Calculated properties

## Ta<sub>2</sub>Nb<sub>5</sub>C<sub>7</sub> (C2/m, monoclinic), C2/m order with 38% unlike pairs
PET-OMat-S (machine-learned potential) results
E<sub>rel</sub> (reference: C2/m ordering, 33% unlike pairs): -1.247 meV per atom

## MgCdHf<sub>2</sub>O<sub>6</sub> (R3, rhombohedral)
LDA results
volume per atom: 11.8 Å3/atom

## Li5TiNAs2 (P4/mmm)
MACE-MPA-0 (machine-learned potential) results
volume per atom: 13.9 Å3/atom

## Mg<sub>2</sub>ZnO<sub>3</sub> (P-3m1, trigonal), +2% uniaxial strain along [0001]
rigid-ion Morse (force field) results
E<sub>strain</sub>: 3.222 meV per atom
σ<sub>uniaxial</sub> (tensile > 0): 5.566 GPa